DFT results

4H-SiC(000-1):H (one H per top C atom) following adsorption of 24.4 O per square nanometre, simulation cell with a 0.98 nm² cross-section parallel to the surface
functional: rev-vdW-DF2//r2SCAN+rVV10
remark: a rebuilt layer, which a real surface needn't reach; on the hexagonally stacked one of this polytype's two terraces; r2SCAN+rVV10 missed its lab check on level shifts
vacuum-level shift ΔE$_{vac}$ from the unmodified surface, with the slab-interior potential as reference: 0.92 eV

the aqueous cleavage of the Si-O bond of Si(CF3)(OH)2-OSiH3 (a cluster model of a low-k film or a silane's monolayer) by OH⁻, 3 further explicit waters, etchant at 1 mol/L, an alternative to the lowest path found, associative path
functional: ωB97M-V/SMD//B3LYP-D4
remark: this method missed its lab check
Gibbs energy of activation at 25 °C taken as the largest increase from the reactants or any preceding minimum: 50.8 kJ/mol

monoclinic zirconia, Al–N defect pair (AlZr–NO), q = +3, S = 1/2, 3-fold coordinated O site with a mean Zr–O distance of 2.09 Å, approximate C1 symmetry
functional: HSE
sum of Al atomic spin populations: 0.01 electrons
sum of N atomic spin populations: 0.56 electrons
sum of O atomic spin populations: 0.39 electrons
sum of Zr atomic spin populations: 0.04 electrons

Ga7AlAs8 (space group F-43m), Nb on Al's site, an ordered alloy
functional: DD-RSH-CAM
300 K emission peak width (FWHM) for capture of a CBM electron by the +1 charge state: 0.19 eV

amorphous gallium zinc oxide with an atomic Ga:Zn ratio of 1:1, O atom (neighbours Ga at 1.91 Å (which has 5 O), Zn at 1.96 Å (4 O), Zn at 1.97 Å (4 O), Zn at 2.29 Å (4 O)), quenched structure 3, no defects, broadening of 1 eV, energy axis shifted so the ZnO peak matches experiment
functional: LAK with a full core hole on r2SCAN geometries
remark: such values missed their lab check; a learned potential made the glass
O K-edge XANES onset energy at σ = 0.25 Mb: 532.25 eV
centre of gravity of the oxygen K-edge X-ray absorption spectrum over 528–548 eV: 538.47 eV
photon energy hν of the single maximum in the O K-edge photoabsorption cross-section: 534.6 eV

GaSb (space group F-43m), Ge on Sb's site at the Sb core of the 90° Shockley partial, Burgers vector 1/6⟨112⟩, line along ⟨110⟩, glide plane (111), core structure: glide set, with the double-period reconstruction, one defect per 17.3 Å of line
functional: HSE06 on r2SCAN geometries
remark: the same calculation in r2SCAN missed its lab check in Si; includes the potential of a charged line, which depends on the cell; an electronic state is unsure
defect–dislocation interaction energy, attraction counted as positive, Fermi energy 0.1 eV above the valence band edge: 0.47 eV
defect–dislocation interaction energy, attraction counted as positive, Fermi energy 0.58 eV above the valence band edge: 0.47 eV

reaction 1/2 [NiCl2]2(g) + 2/3 SiH3CH3(g) → Ni(s) + 2/3 SiCl3CH3(g) + H2(g)
functional: RPBE//rev-vdW-DF2
remark: this method missed its lab check, putting depositions too far uphill
ΔE$_{elec}$ of reaction: -2.15 eV
thermodynamic driving force as ΔG of reaction at 200 °C, each gas at 1 bar: -2.19 eV
thermodynamic driving force as ΔG of reaction at 300 °C, each gas at 1 bar: -2.19 eV
thermodynamic driving force as ΔG of reaction at 400 °C, each gas at 1 bar: -2.20 eV

Br adatom on clean m-HfO$_{2}$(-111), coverage of 0.76 nm⁻²
functional: r2SCAN+rVV10
d$_{min}$(Br_ads-Hf_surf): 2.83 angstrom